Simulation summary

| compound | space group | case | theory | result |
|---|---|---|---|---|
| BaGe2P2 | P42mc | - | HSE | calculated energy gap 1.25 eV |
| AlSe | P63/mmc | temperature: 300, grain: 20 | r2SCAN+rVV10 | c-axis lattice thermal conductivity at 300 K from the Boltzmann transport equation with r2SCAN 1.99 W/(m·K) |